DFT results

At the r²SCAN+rVV10//rev-vdW-DF2 level, the dissociation of adsorbed SiH into adsorbed H and Si on Ru(10-11) (remark: the same calculation in rev-vdW-DF2 missed its lab check; the saddle is mainly another motion than the bond's breaking) shows a forward barrier Ea,fwd, referenced to the adsorbed reactant of 0.50 eV.

At the optB88-vdW//rev-vdW-DF2 level, the reaction CH2C(CH)CH* → CHC(CH)CH* + H* on Si-terminated hexagonal MoSi2(10-11) (remark: the same calculation in rev-vdW-DF2 missed its lab check; a much lower path may exist) shows a forward barrier Ea,fwd, referenced to the adsorbed reactant of 1.09 eV.

According to r²SCAN+rVV10//rev-vdW-DF2, the dissociation of adsorbed MoO₂Cl₂ into adsorbed MoOCl₂ and O on O-precovered Mo(110) (10.7 O atoms per nm²) (in-plane cell area 1.12 nm²) (remark: the same calculation in rev-vdW-DF2 missed its lab check on clean surfaces' barriers; the layer rearranges into a higher form than its reference, and a lower one may exist; an adsorbed state may be short-lived; it may split as it lands; the layer has a lower arrangement that the search missed; the barrier may be far too high, as the path may not begin at the reactant's lowest pose) has a forward barrier Ea,fwd, referenced to the adsorbed reactant of 0.90 eV.

At the r²SCAN+rVV10//rev-vdW-DF2 level, the reaction Rh(acac)(cod)* → Rh(cod)* + acac* on Rh(111) precovered with 3.8 NH per nm² (1.57 nm² cell, acac: acetylacetonate, cod: 1,5-cyclooctadiene) (remark: the same calculation in rev-vdW-DF2 missed its lab check on clean surfaces' barriers; DFT didn't follow the whole path; the slab's lower magnetic state isn't used) shows a forward barrier Ea,fwd, referenced to the adsorbed reactant of 0.42 eV.

According to optB88-vdW//rev-vdW-DF2, the reaction CH3Br* → CH3* + Br* on Al/Sc-terminated Al3Sc(111) (remark: the same calculation in rev-vdW-DF2 missed its lab check) has a forward barrier Ea,fwd, referenced to the adsorbed reactant of 0.40 eV and an apparent activation energy relative to the gas-phase reactant of -0.30 eV.

At the r²SCAN+rVV10//rev-vdW-DF2 level, the reaction CH₃C(C)C(CH)CH₃* → CH₃C(C)C(C)CH₃* + H* on Ru/Si-terminated CsCl-type RuSi(110) (remark: the same calculation in rev-vdW-DF2 missed its lab check) shows a forward barrier Ea,fwd, referenced to the adsorbed reactant of 0.40 eV.

At the r²SCAN+rVV10//rev-vdW-DF2 level, the reaction SiHOC(CH3)(CHC(CH3)(O))* → acac* + SiH* on Co/Si-terminated CoSi(100) (acac: acetylacetonate) (remark: the same calculation in rev-vdW-DF2 missed its lab check; the barrier may be too low, as DFT didn't follow the whole path; the slab's lower magnetic state isn't used) shows a forward barrier Ea,fwd, referenced to the adsorbed reactant of 1.14 eV.

According to r²SCAN+rVV10//rev-vdW-DF2, the reaction AlF* → Al* + F* on Al/Co-terminated CoAl(110) (remark: the same calculation in rev-vdW-DF2 missed its lab check; the slab's lower magnetic state isn't used) has a forward barrier Ea,fwd, referenced to the adsorbed reactant of 1.54 eV and an apparent activation energy relative to the gas-phase reactant of -1.84 eV.

According to optB88-vdW//rev-vdW-DF2, the reaction Ir(CH2CHCH2)3* → Ir(CH2CHCH2)2(CH2CHCH)* + H* on Ir(211) (remark: the same calculation in rev-vdW-DF2 missed its lab check) has a forward barrier Ea,fwd, referenced to the adsorbed reactant of 0.18 eV and an apparent activation energy relative to the gas-phase reactant of -5.14 eV.

According to r²SCAN+rVV10//rev-vdW-DF2, the reaction Mo(NH2)Cl5* → Mo(NH)Cl5* + H* on Mo/N-terminated β-Mo2N(001) (remark: the same calculation in rev-vdW-DF2 missed its lab check; may include the slab's own magnetism) has a forward barrier Ea,fwd, referenced to the adsorbed reactant of 1.57 eV.

According to RPBE//rev-vdW-DF2, WO(OH)Cl₂(ads) → WOCl₂(ads) + OH(ads) on W(110) (remark: further bonds break past the saddle) has a forward barrier Ea,fwd, referenced to the adsorbed reactant of 0.95 eV.

According to RPBE//rev-vdW-DF2, splitting of chemisorbed CH₃CCH into adsorbed CH₂CCH and a hydrogen adatom on Si-terminated TaSi₂(10-12) has a forward barrier Ea,fwd, referenced to the adsorbed reactant of 0.94 eV and an apparent activation energy relative to the gas-phase reactant of -0.73 eV.

According to optB88-vdW//rev-vdW-DF2, the bond-breaking step that turns adsorbed CH₂C(NH)NH₂ into adsorbed CH₂C(N)NH₂ plus hydrogen adatom on Ni/Si-terminated NiSi(111) (remark: the same calculation in rev-vdW-DF2 missed its lab check) has a forward barrier Ea,fwd, referenced to the adsorbed reactant of 1.11 eV.

According to r²SCAN+rVV10//rev-vdW-DF2, splitting of chemisorbed SiBrCl₃ into adsorbed SiBrCl₂ and a chlorine adatom on Si-terminated NbSi₂(10-12) (remark: the same calculation in rev-vdW-DF2 missed its lab check) has a forward barrier Ea,fwd, referenced to the adsorbed reactant of 0.50 eV and an apparent activation energy relative to the gas-phase reactant of 0.05 eV.

At the RPBE//rev-vdW-DF2 level, SiBrI(ads) → SiBr(ads) + I(ads) on TiSi(210) (Si termination, b < c < a setting) shows a forward barrier Ea,fwd, referenced to the adsorbed reactant of 0.15 eV.

According to r²SCAN+rVV10//rev-vdW-DF2, SiCl₂CH₂CHCH₂* → CH₂CHCH₂* + SiCl₂* on Si-terminated RhSi(011) (MnP-type, b < a < c) (remark: the same calculation in rev-vdW-DF2 missed its lab check) has a forward barrier Ea,fwd, referenced to the adsorbed reactant of 0.46 eV.

At the r²SCAN+rVV10//rev-vdW-DF2 level, the reaction CH2OH* → CHOH* + H* on Si-terminated C49-TiSi2(021) (axes a < c < b) (remark: the same calculation in rev-vdW-DF2 missed its lab check) shows a forward barrier Ea,fwd, referenced to the adsorbed reactant of 1.11 eV.

At the rev-vdW-DF2 level, the surface reaction SiCl₂N(C(CH₃)(NCH₃))(CH₃)(ads) → Me-amd(ads) + SiCl₂(ads) on δ-Ni₂Si(100) (Ni termination, b < a < c) (Me-amd: N,N'-dimethylacetamidinate) (remark: this method missed its lab check) shows a forward barrier Ea,fwd, referenced to the adsorbed reactant of 0.33 eV.

At the RPBE//rev-vdW-DF2 level, the reaction CH3NCH* → CH3NC* + H* on Sc/Si-terminated ScSi(010) (axes c < a < b) shows a forward barrier Ea,fwd, referenced to the adsorbed reactant of 0.82 eV.

At the r²SCAN+rVV10//rev-vdW-DF2 level, the reaction CHNH2* → CHNH* + H* on Si/Ti-terminated Ti5Si3(0001) (remark: the same calculation in rev-vdW-DF2 missed its lab check; run without spin, with rev-vdW-DF2's change with spin added; the program warned about an electronic state) shows a forward barrier Ea,fwd, referenced to the adsorbed reactant of 1.20 eV.

At the r²SCAN+rVV10//rev-vdW-DF2 level, the reaction Al(N(CH3)2)2(iPr-amd)* → Al(N(CH3)2)(iPr-amd)* + N(CH3)2* on Al/Ni-terminated NiAl(110) (iPr-amd: N,N'-diisopropylacetamidinate) (remark: the same calculation in rev-vdW-DF2 missed its lab check) shows a forward barrier Ea,fwd, referenced to the adsorbed reactant of 0.32 eV and an apparent activation energy relative to the gas-phase reactant of -1.85 eV.

At the r²SCAN+rVV10//rev-vdW-DF2 level, the reaction CH2NH2* → CH2* + NH2* on Al-terminated Al3Ta(110) (remark: the same calculation in rev-vdW-DF2 missed its lab check) shows a forward barrier Ea,fwd, referenced to the adsorbed reactant of 1.68 eV.

At the optB88-vdW//rev-vdW-DF2 level, CH₂N(CH₂)CHC(CH₂)O(ads) → CH₂NCHC(CH₂)O(ads) + CH₂(ads) on Cu(111) (remark: the same calculation in rev-vdW-DF2 missed its lab check) shows a forward barrier Ea,fwd, referenced to the adsorbed reactant of 1.56 eV.

At the rev-vdW-DF2 level, the surface reaction CH₃NH_ads → CH₃_ads + NH_ads on Mo₅Si₃(110), Si termination (remark: this method missed its lab check) shows a forward barrier Ea,fwd, referenced to the adsorbed reactant of 2.40 eV.

According to optB88-vdW//rev-vdW-DF2, the surface reaction RuH(PF₃)₄_ads → RuH(PF₃)₃_ads + PF₃_ads on RuAl(100), Al termination (remark: the same calculation in rev-vdW-DF2 missed its lab check) has a forward barrier Ea,fwd, referenced to the adsorbed reactant of 1.03 eV.

At the rev-vdW-DF2 level, the surface reaction Pt(PF₃)₄(a) → Pt(PF₃)₃(a) + PF₃(a) over Si-terminated PtSi(011) (axes b < a < c) (remark: this method missed its lab check; DFT didn't follow the whole path) shows a forward barrier Ea,fwd, referenced to the adsorbed reactant of 0.45 eV and an apparent activation energy relative to the gas-phase reactant of -0.07 eV.

According to RPBE//rev-vdW-DF2, splitting of chemisorbed SiCl₃ into adsorbed SiCl₂ and a chlorine adatom on Si-terminated WSi₂(112) with the tetragonal structure has a forward barrier Ea,fwd, referenced to the adsorbed reactant of 0.62 eV.

At the rev-vdW-DF2 level, the TiNBr(a) → TiBr(a) + N(a) step on the TiN(100) slab with a terminating layer of N and Ti atoms (remark: this method missed its lab check; the saddle has no imaginary mode on a rigid slab) shows a forward barrier Ea,fwd, referenced to the adsorbed reactant of 3.09 eV.

At the r²SCAN+rVV10//rev-vdW-DF2 level, the reaction SiH₂N(CH₃)₂(a) → SiHN(CH₃)₂(a) + H(a) on IrSi(011), Si termination, b < a < c axis convention (remark: the same calculation in rev-vdW-DF2 missed its lab check) shows a forward barrier Ea,fwd, referenced to the adsorbed reactant of 0.54 eV.

At the r²SCAN+rVV10//rev-vdW-DF2 level, the reaction Ti(CH3)Cp2* → Ti(CH3)(Cp)* + (Cp)* on Al-terminated Al3Ti(110) (remark: the same calculation in rev-vdW-DF2 missed its lab check; may include the slab's own magnetism; DFT didn't follow the whole path) shows a forward barrier Ea,fwd, referenced to the adsorbed reactant of 1.23 eV.